| crystal | space group | system | theory | remark | result |
|---|---|---|---|---|---|
| La2Ru | I4/mmm | (118) surface | r2SCAN+rVV10 | - | E_surf 0.6 J/m2 |
| GaZn2AgO4 | #121 | - | the study of doping limits (r2SCAN, against HSE06's band edges) | - | n-type doping limit (E_CBM − EF) -0.23 eV; VBM-referenced Fermi energy at the hole-doping limit 1.27 eV; lower of the n-type and p-type doping limits -0.23 eV |
| ordered CdSe0.5S0.5 | #141 | - | HSE06 | - | computed bandgap 0.7 eV |
| Al2CuLi3O4F2 | #166 | - | r2SCAN | no self-trapped carrier was found | stabilisation energy of the self-trapped hole relative to the delocalised hole 0.00 eV |